Simulation summary

We ran transition-state theory on rev-vdW-DF2//r2SCAN+rVV10 (no better than guessing on published processes) on the initial uptake of (cyclopentadienyl)tris(dimethylamido)hafnium after the inhibitor trimethoxy(phenyl)silane (100 Pa; a layer with a one-molecule gap in each cell wherever it stays) on clean W(110) compared with amorphous SiO2 with an OH density of 4.1 nm⁻² (precursor at 10 Pa) (remark: this method missed its lab check on sticking probabilities; first steps on ideal surfaces, not a film's selectivity; one patch of a glass that a learned potential made; the slab has a lower form; this approach missed its lab check on selectivity; uptake on W(110) may be too high) and found that its log10 of the uptake rate on W(110) over that on SiO2 (150 °C) is 0.0, its log10 of the uptake rate on W(110) over that on SiO2 (250 °C) is -0.6 and its log10 of the uptake rate on W(110) over that on SiO2 (350 °C) is -2.1.